Simulation summary

| crystal | space group | case | method | remark | result |
|---|---|---|---|---|---|
| Ga3BNAs3 | No. 1 | neutral As vacancy (next to 4 Ga), 32 atoms per supercell | r2SCAN | - | average DOS within approximately ±0.4 eV of the Fermi level 0.162 states/eV per atom |
| calcium platinum antimonide CaPtSb | No. 62 | substitutional As impurity at the Sb site, x_As = 25% | HISS | - | average DOS within approximately ±0.4 eV of the Fermi level 0.321 states/eV per atom |
| Fe3Ge | Fm-3m | Ga substituting for Fe (next to 8 Fe), 1 in 24 | PBEsol | - | average DOS within approximately ±0.4 eV of the Fermi level 0.963 states/eV per atom; spin polarization P close to the Fermi level 0.51 %; M_tot per cell 35.75 Bohr magnetons; largest local spin magnetic moment μ_spin 2.574 Bohr magnetons |
| LaPdAgSn2 intermetallic | No. 129 | neutral H interstitial, 30 atoms per supercell | HSE06 | - | average DOS within approximately ±0.4 eV of the Fermi level 0.328 states/eV per atom |
| Ti3NbRu3Co intermetallic | No. 38 | substitutional Mn impurity at the Co site, on 1 of 4 sublattice sites | LDA | - | average DOS within approximately ±0.4 eV of the Fermi level 0.688 states/eV per atom; spin polarization P close to the Fermi level 4.77 %; M_tot per cell 2.357 Bohr magnetons; largest local spin magnetic moment μ_spin 1.030 Bohr magnetons |
| calcium iridium oxide Ca5Ir3O12 | No. 189 | substitutional In impurity at the Ir site, on 1 of 6 sublattice sites | HSE06 | - | average DOS within approximately ±0.4 eV of the Fermi level 0.268 states/eV per atom |
| CoAuIn3 intermetallic | No. 156 | neutral Au self-interstitial, 30 atoms per supercell | r2SCAN | doubtful: the average over energy may be far from the value at the Fermi level itself, and can even change the other way | average DOS within approximately ±0.4 eV of the Fermi level 0.392 states/eV per atom |
| NbSi7C8 | No. 115 | substitutional In impurity at the Si site (site 3 of 3), on 1 of 14 sublattice sites | optB88-vdW | - | average DOS within approximately ±0.4 eV of the Fermi level 0.211 states/eV per atom |
| Ge6Si5C3 | No. 8 | neutral Ge vacancy (site 6 of 6), 28 atoms per supercell | HSE06 | - | average DOS within approximately ±0.4 eV of the Fermi level 0.055 states/eV per atom |
| calcium antimonide Ca5Sb3 | No. 193 | substitutional In impurity at the Sb site, on 1 of 12 sublattice sites | r2SCAN | - | average DOS within approximately ±0.4 eV of the Fermi level 0.258 states/eV per atom |
| Sn6PbGeSi4 | No. 21 | - | r2SCAN | - | average DOS within approximately ±0.4 eV of the Fermi level 0.044 states/eV per atom; mixing enthalpy with respect to I-4m2 Sn3GeSi2 and I-4m2 Sn3PbSi2 5.285 meV per atom |
| Ti2CuSn intermetallic | No. 123 | substitutional Au impurity at the Cu site, on 1 of 8 sublattice sites | HSE06 | - | average DOS within approximately ±0.4 eV of the Fermi level 0.708 states/eV per atom |